Relaxed structures from a DFT study of the Cd vacancy at the Te core of the 30° Shockley partial in CdTe (F-43m)

They can include metastable forms and reference structures, such as a clean host or a free molecule. Learned potentials proposed many of the starting structures, and made any amorphous part.

The defect in the dipole's cell (Cd287Te288, charge +2), relaxed in r2SCAN:
575
Lattice="24.8616 -22.7179 1.0841 23.4425 22.7179 -1.3517 0 0 18.5481" pbc="T T T"
Cd 17.105 11.764 -0.563
Cd 33.164 11.839 -0.646
Te 17.145 14.624 -0.554
Te 27.863 7.072 -0.456
Cd 22.472 7.981 -0.46
Cd 30.521 8.043 -0.524
Te 22.486 10.828 -0.492
Te 30.506 10.872 -0.537
Cd 25.161 11.791 -0.485
Te 25.206 14.634 -0.451
Cd 19.838 15.553 -0.467
Cd 27.881 15.603 -0.489
Cd 27.919 4.239 -0.366
Te 19.911 18.404 -0.378
Te 27.974 18.443 -0.396
Cd 22.607 19.365 -0.351
Cd 25.42 0.453 -0.146
Cd 33.48 0.516 -0.147
Cd 22.995 -3.314 0.063
Cd 31.109 -3.342 0.093
Te 20.32 -4.244 0.174
Te 36.637 -4.202 0.192
Cd 36.616 -7.086 0.304
Te 17.737 -7.988 0.422
Cd 14.996 -3.398 0.429
Te 14.532 -0.603 0.417
Cd 12.4 -7.174 0.646
Cd 39.349 -3.386 0.609
Te 9.719 -8.056 0.772
Te 12.382 -4.374 0.877
Cd 7.221 -3.332 0.872
Te 39.606 -0.509 0.927
Te 47.626 -0.508 0.875
Cd 44.972 0.455 0.931
Cd 4.692 0.481 1.15
Te 7.367 -0.489 1.178
Te 4.918 3.319 1.316
Cd 7.63 4.249 1.341
Cd 39.958 4.365 1.334
Te 7.675 7.102 1.417
Te 39.932 7.168 1.422
Te 13.035 3.041 1.527
Cd 10.378 8.019 1.483
Cd 37.239 0.753 1.568
Te 37.254 3.509 1.642
Cd 34.529 8.116 1.64
Cd 13.08 11.807 1.616
Cd 15.578 4.16 1.703
Te 15.753 7.02 1.702
Te 34.53 10.93 1.664
Te 31.889 7.108 1.789
Cd 18.433 7.963 1.8
Te 18.452 10.819 1.76
Te 26.499 10.846 1.835
Cd 21.134 11.765 1.823
Cd 29.166 11.823 1.789
Te 21.179 14.614 1.849
Te 29.2 14.658 1.831
Te 21.177 3.259 1.909
Cd 31.921 4.286 1.865
Te 23.827 7.041 1.866
Cd 26.498 8.007 1.86
Cd 23.861 15.573 1.868
Cd 26.628 19.387 1.928
Te 29.289 3.288 1.954
Cd 23.863 4.199 1.955
Te 23.941 18.416 1.956
Te 26.844 -0.502 2.147
Cd 21.232 0.424 2.13
Cd 29.497 0.463 2.149
Te 18.503 -0.487 2.178
Te 34.867 -0.501 2.182
Cd 24.417 -18.456 2.447
Te 24.381 -4.267 2.366
Te 32.506 -4.257 2.423
Cd 27.053 -3.333 2.355
Te 21.735 -19.434 2.524
Te 24.486 -15.621 2.532
Cd 27.168 -14.663 2.492
Te 27.191 -11.822 2.518
Cd 29.874 -10.879 2.52
Te 21.795 -8.047 2.546
Te 29.865 -8.032 2.479
Cd 24.468 -7.102 2.479
Cd 32.55 -7.116 2.525
Cd 35.199 -3.368 2.474
Cd 18.96 -3.286 2.483
Cd 19.18 -14.639 2.631
Te 35.253 -11.838 2.581
Cd 21.836 -10.878 2.576
Te 37.962 -8.04 2.64
Te 19.158 -11.818 2.671
Cd 40.663 -7.154 2.845
Cd 16.394 -7.058 2.767
Te 16.306 -4.22 2.82
Cd 13.778 -10.889 2.883
Te 40.72 -4.288 2.927
Te 13.755 -8.07 2.96
Cd 43.437 -3.373 3.024
Cd 8.427 -7.074 3.109
Te 11.48 -0.353 3.129
Te 8.491 -4.246 3.221
Cd 11.118 -3.115 3.185
Te 43.617 -0.524 3.24
Cd 41.001 0.503 3.252
Te 3.311 -0.487 3.426
Cd 0.652 0.475 3.468
Cd 8.858 0.498 3.489
Te 41.194 3.307 3.635
Te 8.967 3.351 3.669
Cd 11.715 4.274 3.653
Te 11.698 7.114 3.833
Cd 38.589 8.087 3.759
Te 35.898 7.201 3.947
Te 14.421 10.85 3.949
Cd 35.854 4.404 3.975
Cd 14.401 7.985 4.003
Cd 33.172 11.841 3.993
Te 17.1 3.202 4.083
Te 19.785 7.018 4.133
Cd 30.526 8.042 4.11
Te 22.474 10.82 4.145
Te 30.512 10.871 4.099
Cd 17.109 11.77 4.072
Te 17.146 14.628 4.082
Te 33.277 3.318 4.189
Cd 19.785 4.169 4.217
Te 27.868 7.073 4.176
Cd 22.465 7.974 4.179
Cd 25.149 11.784 4.153
Te 25.184 14.626 4.187
Cd 19.84 15.554 4.167
Cd 27.857 15.598 4.152
Te 25.271 3.283 4.272
Cd 27.931 4.241 4.263
Te 19.91 18.405 4.256
Te 27.92 18.436 4.253
Cd 22.606 19.366 4.278
Te 22.798 -0.497 4.385
Cd 25.467 0.454 4.431
Te 30.863 -0.507 4.479
Cd 33.478 0.512 4.487
Cd 28.428 -18.446 4.717
Te 20.379 -4.289 4.74
Te 28.429 -4.264 4.68
Cd 23.035 -3.317 4.678
Cd 31.107 -3.343 4.724
Cd 17.502 0.464 4.706
Te 25.737 -19.411 4.758
Cd 20.44 -18.454 4.848
Te 28.502 -15.605 4.805
Cd 31.194 -14.659 4.813
Te 31.223 -11.81 4.84
Cd 25.846 -10.883 4.835
Te 25.822 -8.043 4.796
Cd 28.498 -7.107 4.79
Te 36.636 -4.2 4.831
Te 20.482 -15.626 4.938
Cd 23.162 -14.667 4.855
Te 23.168 -11.832 4.888
Cd 33.916 -10.885 4.896
Te 33.926 -8.022 4.854
Cd 20.454 -7.122 4.87
Cd 36.614 -7.084 4.944
Cd 17.817 -10.923 5.003
Te 17.796 -8.1 5.002
Te 15.128 -11.816 5.185
Cd 39.35 -3.386 5.247
Cd 12.405 -7.135 5.28
Cd 15.045 -3.461 5.271
Te 9.731 -8.054 5.417
Te 12.374 -4.312 5.427
Cd 7.145 -3.29 5.532
Te 47.618 -0.506 5.512
Te 39.609 -0.509 5.567
Cd 12.33 0.483 5.646
Cd 44.966 0.457 5.57
Te 7.296 -0.451 5.678
Cd 4.643 0.511 5.739
Te 4.882 3.339 5.961
Cd 7.586 4.286 5.955
Cd 39.959 4.354 5.973
Te 14.992 -0.652 6.079
Te 12.959 3.266 6.063
Te 7.652 7.13 6.062
Te 39.936 7.156 6.06
Cd 37.239 0.748 6.207
Cd 10.352 8.036 6.151
Te 37.253 3.504 6.28
Te 15.73 6.974 6.335
Cd 34.531 8.106 6.278
Te 34.526 10.92 6.303
Cd 13.078 11.811 6.256
Cd 15.691 4.096 6.365
Te 31.889 7.107 6.426
Cd 18.407 7.947 6.437
Te 18.441 10.805 6.396
Cd 29.172 11.817 6.424
Te 21.258 3.285 6.533
Cd 31.925 4.285 6.502
Te 23.852 7.073 6.502
Cd 26.524 8.022 6.495
Te 26.503 10.857 6.471
Cd 21.123 11.757 6.46
Te 21.168 14.607 6.487
Te 29.183 14.65 6.468
Cd 23.848 15.57 6.507
Te 29.294 3.29 6.588
Cd 23.928 4.242 6.585
Te 23.916 18.414 6.598
Cd 26.592 19.399 6.573
Te 19.041 -0.565 6.843
Te 26.847 -0.491 6.767
Te 34.862 -0.5 6.82
Cd 21.659 0.484 6.772
Cd 29.502 0.464 6.778
Te 24.399 -4.266 6.994
Cd 27.066 -3.32 6.988
Cd 24.411 -18.452 7.08
Cd 27.163 -14.658 7.124
Te 29.858 -8.027 7.117
Cd 24.477 -7.104 7.114
Te 32.499 -4.251 7.061
Cd 19.114 -3.398 7.105
Cd 35.193 -3.366 7.111
Te 21.729 -19.431 7.16
Te 24.481 -15.616 7.17
Te 27.185 -11.816 7.156
Te 35.248 -11.824 7.232
Cd 21.84 -10.887 7.214
Cd 29.868 -10.875 7.153
Te 21.807 -8.055 7.183
Cd 32.544 -7.111 7.161
Cd 19.188 -14.659 7.272
Te 19.167 -11.841 7.318
Te 37.962 -8.037 7.28
Cd 16.471 -7.325 7.374
Te 16.531 -4.507 7.394
Cd 13.766 -10.895 7.514
Cd 40.664 -7.152 7.483
Te 13.755 -8.075 7.584
Te 40.723 -4.287 7.565
Cd 8.404 -7.096 7.743
Cd 43.442 -3.373 7.663
Cd 11.101 -3.325 7.77
Te 8.43 -4.268 7.851
Te 43.621 -0.524 7.883
Cd 41.004 0.502 7.894
Te 11.109 -0.49 8
Te 3.308 -0.476 8.053
Cd 0.648 0.474 8.106
Cd 8.488 0.538 8.056
Te 8.899 3.346 8.3
Te 41.196 3.306 8.277
Cd 11.641 4.213 8.378
Cd 38.59 8.082 8.392
Te 11.687 7.066 8.475
Cd 35.854 4.402 8.614
Te 35.898 7.2 8.588
Cd 14.391 7.962 8.637
Te 14.415 10.829 8.583
Cd 33.187 11.86 8.632
Te 17.206 3.228 8.702
Te 30.526 10.886 8.736
Cd 17.102 11.762 8.708
Te 17.143 14.621 8.719
Te 33.276 3.32 8.83
Cd 19.881 4.214 8.837
Te 19.808 7.053 8.762
Te 27.886 7.091 8.815
Cd 22.488 7.999 8.816
Cd 30.544 8.058 8.75
Te 22.481 10.84 8.783
Cd 25.158 11.793 8.792
Te 25.183 14.634 8.825
Cd 19.837 15.552 8.807
Cd 27.855 15.599 8.793
Te 15.108 -0.69 8.91
Te 25.304 3.299 8.913
Cd 27.958 4.261 8.903
Te 19.91 18.403 8.898
Te 27.904 18.438 8.887
Cd 22.605 19.368 8.93
Te 22.937 -0.495 9.115
Te 30.854 -0.5 9.122
Cd 17.741 0.468 9.122
Cd 25.581 0.477 9.113
Cd 33.471 0.513 9.125
Te 28.423 -4.256 9.325
Cd 23.097 -3.325 9.331
Te 25.716 -19.409 9.399
Cd 28.398 -18.431 9.359
Te 28.487 -15.592 9.447
Te 25.816 -8.035 9.444
Cd 28.495 -7.101 9.43
Te 20.452 -4.309 9.427
Cd 31.103 -3.337 9.365
Cd 20.443 -18.454 9.492
Cd 23.163 -14.663 9.499
Cd 31.173 -14.639 9.457
Te 23.165 -11.827 9.536
Te 31.215 -11.793 9.48
Cd 25.844 -10.877 9.477
Cd 33.907 -10.869 9.541
Te 33.921 -8.009 9.494
Cd 20.483 -7.14 9.521
Te 36.634 -4.195 9.468
Te 20.483 -15.625 9.591
Cd 36.612 -7.078 9.58
Cd 15.153 -3.511 9.644
Cd 17.836 -10.968 9.67
Te 17.84 -8.151 9.689
Te 15.132 -11.822 9.811
Cd 12.434 -7.106 9.921
Cd 39.349 -3.384 9.883
Te 9.757 -8.033 10.042
Te 12.455 -4.277 10.045
Cd 7.127 -3.3 10.181
Te 39.607 -0.508 10.207
Te 47.631 -0.505 10.162
Cd 44.976 0.457 10.213
Cd 12.551 0.456 10.265
Te 7.227 -0.461 10.376
Cd 4.583 0.514 10.398
Te 4.861 3.341 10.597
Cd 7.554 4.303 10.604
Cd 39.959 4.359 10.612
Te 13.062 3.226 10.679
Te 7.646 7.141 10.696
Te 39.935 7.162 10.7
Cd 37.236 0.749 10.847
Cd 10.353 8.033 10.785
Te 37.254 3.505 10.92
Cd 34.536 8.121 10.916
Te 34.535 10.936 10.943
Cd 13.078 11.809 10.886
Cd 15.802 4.103 11.004
Te 15.747 6.977 10.962
Te 18.447 10.815 11.033
Cd 31.93 4.294 11.144
Te 23.863 7.083 11.138
Te 31.896 7.117 11.069
Cd 18.422 7.958 11.072
Cd 26.533 8.033 11.133
Te 26.514 10.868 11.108
Cd 21.129 11.766 11.101
Cd 29.183 11.831 11.059
Te 21.175 14.616 11.127
Te 29.201 14.665 11.101
Te 21.277 3.298 11.173
Te 29.3 3.298 11.235
Cd 23.946 4.249 11.221
Cd 23.856 15.575 11.151
Te 23.935 18.419 11.244
Cd 26.617 19.395 11.228
Te 18.98 -0.517 11.45
Cd 21.607 0.484 11.411
Cd 29.523 0.474 11.442
Te 26.872 -0.485 11.468
Te 34.858 -0.497 11.459
Cd 27.075 -3.319 11.645
Cd 24.409 -18.449 11.729
Te 24.406 -4.26 11.677
Te 32.496 -4.248 11.701
Cd 35.191 -3.364 11.749
Cd 19.086 -3.346 11.713
Te 21.729 -19.431 11.806
Te 24.479 -15.614 11.816
Cd 27.16 -14.655 11.775
Te 27.183 -11.812 11.799
Cd 29.865 -10.87 11.8
Te 29.855 -8.022 11.758
Cd 24.478 -7.098 11.769
Cd 32.542 -7.108 11.805
Cd 19.189 -14.657 11.928
Te 35.248 -11.829 11.864
Cd 21.841 -10.879 11.866
Te 21.808 -8.048 11.857
Te 37.961 -8.039 11.912
Te 19.169 -11.838 12
Cd 16.478 -7.202 11.986
Te 16.48 -4.388 11.955
Cd 13.781 -10.891 12.139
Cd 40.663 -7.154 12.119
Te 13.788 -8.072 12.202
Te 40.721 -4.288 12.201
Cd 43.438 -3.373 12.302
Cd 8.428 -7.084 12.37
Cd 11.126 -3.268 12.376
Te 8.465 -4.252 12.475
Te 43.621 -0.525 12.521
Cd 41.006 0.505 12.531
Te 11.228 -0.449 12.616
Cd 8.614 0.568 12.629
Te 3.316 -0.48 12.734
Cd 0.652 0.472 12.766
Te 41.196 3.31 12.915
Te 8.933 3.372 12.912
Cd 11.69 4.191 12.998
Cd 38.594 8.101 13.03
Te 15.046 -0.669 13.114
Te 11.707 7.05 13.09
Te 35.903 7.209 13.224
Te 14.418 10.837 13.213
Cd 35.856 4.411 13.251
Cd 14.403 7.972 13.262
Cd 17.106 11.766 13.346
Cd 33.184 11.87 13.272
Te 17.218 3.245 13.357
Te 19.816 7.064 13.398
Cd 30.539 8.061 13.391
Te 22.493 10.85 13.421
Te 30.526 10.891 13.374
Cd 25.17 11.804 13.43
Te 17.145 14.625 13.356
Cd 19.839 15.553 13.447
Cd 27.881 15.61 13.435
Te 33.28 3.323 13.471
Cd 19.881 4.224 13.47
Cd 27.944 4.257 13.546
Te 27.882 7.089 13.455
Cd 22.495 8.008 13.451
Te 25.206 14.646 13.464
Te 19.911 18.404 13.536
Te 27.963 18.452 13.534
Te 25.287 3.297 13.561
Cd 22.607 19.365 13.568
Cd 17.525 0.423 13.715
Te 22.842 -0.479 13.794
Te 30.863 -0.498 13.781
Cd 25.503 0.471 13.772
Cd 33.48 0.517 13.773
Te 25.727 -19.411 14.041
Cd 28.412 -18.439 14.015
Te 28.428 -4.256 13.979
Cd 23.041 -3.31 13.982
Cd 31.107 -3.336 14.01
Cd 20.442 -18.45 14.136
Te 28.495 -15.6 14.09
Cd 23.161 -14.658 14.143
Cd 31.181 -14.648 14.107
Te 31.22 -11.801 14.119
Cd 25.844 -10.875 14.122
Te 25.818 -8.035 14.094
Te 33.925 -8.022 14.129
Cd 28.496 -7.101 14.076
Te 20.379 -4.261 14.079
Te 36.634 -4.2 14.102
Te 20.483 -15.622 14.243
Te 23.166 -11.823 14.186
Cd 33.916 -10.885 14.184
Cd 20.451 -7.093 14.168
Cd 36.613 -7.084 14.216
Cd 15.098 -3.253 14.208
Cd 17.814 -10.881 14.315
Te 17.788 -8.056 14.342
Te 15.131 -11.801 14.453
Cd 12.446 -7.131 14.529
Cd 39.348 -3.386 14.52
Te 12.487 -4.309 14.609
Te 9.76 -8.023 14.679
Te 39.607 -0.509 14.839
Te 47.628 -0.509 14.81
Cd 13.084 0.422 14.753
Cd 7.205 -3.331 14.852
Cd 44.973 0.452 14.853
Te 7.372 -0.463 14.99
Cd 4.682 0.489 15.039
Te 4.911 3.325 15.235
Cd 39.961 4.37 15.248
Te 13.066 3.243 15.313
Cd 7.609 4.288 15.253
Te 7.668 7.125 15.338
Te 39.935 7.174 15.337
Cd 10.387 7.993 15.424
Cd 37.244 0.758 15.483
Cd 13.079 11.802 15.524
Te 37.257 3.513 15.556
Cd 15.76 4.167 15.607
Te 15.749 7.028 15.601
Cd 34.533 8.12 15.551
Te 34.535 10.935 15.577
Te 31.892 7.113 15.705
Cd 18.433 7.971 15.709
Te 18.454 10.826 15.671
Te 26.527 10.876 15.745
Cd 21.137 11.77 15.739
Cd 29.196 11.861 15.696
Te 29.252 14.701 15.737
Te 21.231 3.295 15.825
Cd 31.921 4.29 15.781
Te 23.855 7.075 15.776
Cd 26.525 8.037 15.77
Te 21.182 14.62 15.764
Cd 23.865 15.577 15.787
Te 29.289 3.293 15.874
Cd 23.908 4.236 15.865
Te 23.945 18.421 15.876
Cd 26.627 19.397 15.859
Te 18.759 -0.501 16.105
Te 26.83 -0.488 16.112
Te 34.872 -0.498 16.098
Cd 21.431 0.474 16.078
Cd 29.487 0.467 16.081
Te 24.377 -4.255 16.313
Te 32.506 -4.252 16.337
Cd 27.05 -3.32 16.284
Te 21.734 -19.437 16.442
Cd 24.414 -18.455 16.367
Cd 27.165 -14.66 16.414
Te 27.19 -11.819 16.434
Cd 29.872 -10.878 16.437
Te 29.865 -8.03 16.394
Cd 24.461 -7.093 16.408
Cd 32.549 -7.111 16.438
Cd 35.199 -3.366 16.386
Cd 18.993 -3.328 16.379
Te 24.485 -15.62 16.45
Te 35.258 -11.859 16.501
Cd 21.829 -10.857 16.503
Te 21.785 -8.025 16.494
Te 37.961 -8.045 16.548
Cd 19.179 -14.618 16.563
Te 19.151 -11.796 16.633
Cd 16.413 -7.062 16.631
Te 16.325 -4.232 16.594
Cd 13.778 -10.871 16.781
Cd 40.662 -7.157 16.756
Te 40.719 -4.29 16.837
Te 13.761 -8.051 16.853
Cd 43.436 -3.375 16.938
Cd 8.48 -6.996 17.009
Cd 11.441 -3.269 17.033
Te 8.66 -4.155 17.114
Te 43.613 -0.527 17.156
Cd 41 0.506 17.164
Te 12.259 -0.5 17.322
Te 3.356 -0.478 17.359
Cd 0.686 0.47 17.392
Cd 8.226 0.708 17.385
Te 41.195 3.31 17.549
Te 9.029 3.357 17.552
Te 11.716 7.003 17.738
Cd 38.593 8.11 17.667
Cd 11.88 4.121 17.784
Cd 35.855 4.415 17.886
Te 35.903 7.212 17.86
Cd 14.391 7.971 17.919
Te 14.417 10.838 17.856
Te 17.096 3.256 17.998
Te 19.793 7.029 18.036
Te 33.28 3.322 18.103
Cd 19.791 4.177 18.114
Cd 17.126 0.419 18.228
Te 25.257 3.282 18.199
Te 22.742 -0.487 18.427
Te 30.866 -0.506 18.401
Cd 28.43 -18.45 18.643
Te 28.431 -4.265 18.601
Te 25.742 -19.414 18.673
Te 28.505 -15.61 18.722
Cd 31.192 -14.658 18.745
Te 25.823 -8.042 18.716
Cd 28.5 -7.108 18.705
Cd 20.441 -18.452 18.765
Cd 23.163 -14.662 18.772
Te 23.17 -11.828 18.804
Te 31.225 -11.81 18.754
Cd 25.847 -10.881 18.752
Cd 33.918 -10.884 18.805
Te 33.928 -8.023 18.762
Cd 20.419 -7.08 18.807
Te 20.484 -15.624 18.858
Cd 17.793 -10.821 18.943
Te 15.127 -11.791 19.091
